First-principles data

LDA gives MoMnIrGe (F-43m) (-1% uniaxial strain along [001]) an orbital contribution to the magnetic moment of the most magnetic element of 0.068 μ_B, a strain energy of 0.893 meV atom⁻¹ and a σ_uniaxial (tensile > 0) of -2.154 GPa. PBEsol predicts that orthorhombic FeNi (Pmma) has an orbital contribution to the magnetic moment of the most magnetic element of 0.052 μ_B. LDA predicts that hexagonal NiCo6Pt (P-6m2) has an orbital contribution to the magnetic moment of the most magnetic element of 0.061 μ_B, a polycrystalline Poisson's ratio ν (Hill average) of 0.295, a polycrystalline longitudinal sound velocity of 6.120 km s⁻¹, an aggregate shear-wave velocity VS of 3.297 km s⁻¹ and a Debye temperature derived from elastic moduli of 496.9 K. PBEsol gives B2 CoFe (Pm-3m) (under biaxial strain of +4.5% in the (110) plane) an orbital contribution to the magnetic moment of the most magnetic element of 0.057 μ_B, a strain energy of 49.05 meV atom⁻¹ and a mean in-plane normal stress in the tension-positive convention of 14.59 GPa. PBEsol predicts that tetragonal Mn2CoZnC (P4/mmm) (remark: doubtful) has an orbital contribution to the magnetic moment of the most magnetic element of 0.067 μ_B. LDA gives cubic MnRhCoGe (F-43m) ([111] axis strained uniaxially by -1%) an orbital contribution to the magnetic moment of the most magnetic element of 0.018 μ_B, a strain energy of 1.166 meV atom⁻¹ and a σ_uniaxial (tensile > 0) of -3.090 GPa. r2SCAN predicts that tetragonal MnFe3Te4 (P-42m) (remark: doubtful) has an orbital contribution to the magnetic moment of the most magnetic element of 0.050 μ_B. WC predicts that Co2FeAl (Fm-3m) (+2.4% biaxial strain in the (110) plane) has an orbital contribution to the magnetic moment of the most magnetic element of 0.064 μ_B, a strain energy of 15.25 meV atom⁻¹ and a mean in-plane normal stress in the tension-positive convention of 9.049 GPa. LDA predicts that hexagonal Co4InNi (P-6m2) has an orbital contribution to the magnetic moment of the most magnetic element of 0.076 μ_B, a polycrystalline Poisson's ratio ν (Hill average) of 0.318, a polycrystalline longitudinal sound velocity of 5.608 km s⁻¹, an aggregate shear-wave velocity VS of 2.895 km s⁻¹ and a Debye temperature derived from elastic moduli of 424.3 K. PBEsol gives L12 Fe3Ge an orbital contribution to the magnetic moment of the most magnetic element of 0.054 μ_B. rVV10 gives tetragonal HfCr4Al3 (P4/mmm) an orbital contribution to the magnetic moment of the most magnetic element of -0.033 μ_B, a polycrystalline Poisson's ratio ν (Hill average) of 0.236, a polycrystalline longitudinal sound velocity of 6.105 km s⁻¹, an aggregate shear-wave velocity VS of 3.588 km s⁻¹ and a Debye temperature derived from elastic moduli of 481.6 K. LDA gives cubic MnRuRhGe (F-43m) ((001)-plane biaxial strain: -3%, cell clamped out of plane) an orbital contribution to the magnetic moment of the most magnetic element of 0.042 μ_B, a strain energy of 45.00 meV atom⁻¹ and a mean in-plane normal stress in the tension-positive convention of -19.52 GPa.